Crystal, Space group, System, Theory, Result
Cu3PdLa3, "C2, no. 5", "Ba at the La position (12-fold site), 1/15 substitution", SOGGA11, "near-Fermi-level density of states (DOS, window half-width ≈ 0.4 eV) 0.846 states/eV per atom"
TaNbMoRh, F-43m, "neutral Rh-on-Nb antisite, 32-atom cell, from the pure elements", DFT-PBEsol, E_form 0.16 eV
AlZn4Pt2Si(11-20), "P-6m2, no. 187", 4.2 Å thick film, BLYP, E_vac − EF 3.94 eV
Al5P3AsSb(11-20), "R3m, no. 160", 4.0 Å thick film, mTASK, E_vac − E_VBM 5.94 eV
Co3Rh2(10-11), "R-3m, no. 166", 11.2 Å thick film, DFT-PBEsol, "near-Fermi-level density of states (DOS, window half-width ≈ 0.2 eV) 1.376 states/eV per atom; DOS spin polarization near EF -27.55 %; maximum site-projected spin moment 1.923 μB"
TiTaW2, F-43m, -, EAM (force field), bulk modulus K 204 GPa
InMgBr3(001), "Pnma, no. 62", 15.1 Å thick film, DFT (r2SCAN), surface energy 0.08 J m⁻²
NiCoFe, "Pnma, no. 62", -, PET-OMat-S (machine-learned potential), frequency of the lowest Γ-point optical mode (negative values denote imaginary frequencies) 123.1 cm^-1
AuCuO2, "P63/mmc, no. 194", "N at the O position, 1/16 substitution", hybrid DFT (HSE06), "near-Fermi-level density of states (DOS, window half-width ≈ 0.4 eV) 0.161 states/eV per atom; DOS spin polarization near EF 1.84 %; total magnetization of the cell 13.44 μB; maximum site-projected spin moment 1.030 μB"
ordered ScTe0.25Se0.75, "Pm-3m, no. 221", -, PET-OMat-S (machine-learned potential), modulus of rigidity (Hill average) 27.11 GPa; Young's modulus (Voigt–Reuss–Hill average) 72.44 GPa; highest zone-center phonon frequency of the computed cell 270.5 cm^-1; Poisson's ratio (Voigt–Reuss–Hill average) 0.336; longitudinal acoustic velocity (polycrystalline average) 4.621 km s⁻¹; polycrystalline transverse sound velocity 2.296 km s⁻¹
CsAgPbF6, P312, "neutral F vacancy, 27-atom cell", DD-r2SCANH, computed largest Eg near the Fermi energy 5.802 eV; computed E_gap (HOMO-LUMO) 5.802 eV; total magnetization of the cell 1 μB; maximum site-projected spin moment 0.710 μB
CdK2CsF5, "Immm, no. 71", -, DFT-PBEsol, θD from the mean sound velocity 245.8 K